Calculated properties

- RaAg2SnS4 [I222], (0 1 0)-oriented surface, film thickness 14.5 Å: DFT-HSE06 average nearest-neighbor distance 2.525 Å, film thickness (nucleus to nucleus) 14.09 Å, closest atom–atom distance 2.391 Å
- Fe4Al3 [I4/mmm], (1 0 1)-oriented surface, film thickness 8.7 Å: DFT-r2SCAN vacuum work function 4.0 eV